{"compound": "monoclinic O2Zr", "space_group": "P21/c", "system": "Li incorporated on the Zr sublattice, charge -2, spin 1/2, about C1 symmetry, nucleus: Zr with 7 O at 2.05 to 2.27 Å, 4.77 Å from the atom with the most spin", "method": "HSE06", "remark": "this charge is never the stable one; the isotropic part lacks core polarization", "axial ⁹¹Zr hyperfine coupling b (A∥ = a + 2b) [MHz]": -0.66}